With DFT-r2SCAN, we obtain for Sc₄AuAl₃ [P4/mmm] a calculated band gap including spin-orbit coupling of 0.00 eV. Calculations on ordered RbI₀.₆₂₅Br₀.₃₇₅ [R-3m] with r2SCAN+rVV10 yield a Br-site Vzz of 1.01 ×10²¹ V/m², a Br quadrupolar asymmetry parameter ηQ of 0.90, a magnitude of e²qQ/h at the Br site of 7.56 MHz and a highest nuclear quadrupole resonance frequency of bromine of 4.26 MHz. Calculations on Na₆AgF₁₂ [R-3] with DFT-HSE06 yield a calculated smallest direct gap of 3.17 eV. Calculations on ZrTa₅Nb₄ [P4/mmm] with DFT-r2SCAN (remark: metallic, and in good metals electrons carry most of the heat) yield a B/G ratio of 3.55, a longitudinal speed of sound of 4.40 km/s, a transverse sound velocity of 1.99 km/s, an average sound velocity of 2.24 km/s, a Debye temperature of 252 K and a minimum lattice thermal conductivity of 0.67 W/mK.